Simulation summary

formula  space group  method  calculated energy band gap [eV]
CaCdI4  C2/m, no. 12  HSEsol  3.28